DFT results

compound & symmetry & functional & result \\
\hline
Pd2US4 & I41/a & r2SCAN & absolute local spin moment on U including SOC 1.81 μB; total spin mag. moment incl. SO coupling 1.87 μB per formula unit \\
CaZnGa & P63/mmc & r2SCAN & imaginary part of the interband dielectric function at 0.5 eV 17; imaginary part of the interband dielectric function at 0.75 eV 19; imaginary part of the interband dielectric function at 1 eV 14; imaginary part of the interband dielectric function at 1.25 eV 14; imaginary part of the interband dielectric function at 1.5 eV 20; imaginary part of the interband dielectric function at 2 eV 19 \\
NiNpSn2O8 & Cmmm & r²SCAN+U shifted to the HSE06 gap & refractive index along the a axis at 589 nm 2.16; refractive index nb at 589 nm 2.13; refractive index nc at 589 nm 2.32 \\
YCoO3 & Pnma & r²SCAN+U shifted to the HSE06 gap & direct absorption edge (α = 1 μm⁻¹) 3.28 eV; calculated onset energy in excess of the band gap Eg 0.10 eV; direct absorption edge (α = 10 μm⁻¹) 3.48 eV; optical absorption coefficient for vertical transitions at a wavelength of 589 nm 0.00 per μm; ideal solar cell efficiency for a 0.5 μm thick absorber with direct absorption only 2.5 % \\
NiHf3S6 & R-3 & r2SCAN & d(log moment)/d(log volume) 2.28; bulk modulus (K) 70.0 GPa \\
Ti4W2C3P3 & C2/c & r2SCAN & enthalpy of formation -0.9 eV per atom \\
La5Sn2Bi2 & Cmce & r²SCAN+rVV10 & total spin mag. moment incl. SO coupling 0.92 μB per formula unit \\
Li2ZrS3 & C2/m & r2SCAN & electron effective mass 0.62 m0 \\